First-principles data

compound; symmetry; case; method; remark; result
C24H15BiF6O8S8; P-1, triclinic; -; SevenNet-l3i5+D3(BJ) (machine-learned potential); -; E_form -0.48 eV atom⁻¹
Na2LiCoH6; P-3m1, trigonal; -; DFT-LDA; without LO-TO splitting; highest-frequency Γ mode without LO–TO splitting 1863 cm-1
AgSeO3; P21/m; on the lattice of AgTeO3; DFT (PBEsol); doubtful; mh* (harmonic average over directions) 3.190 m_0
Ag6HgGa; P4/mmm, tetragonal; -; HISS; -; theoretical band gap Eg 0.00 eV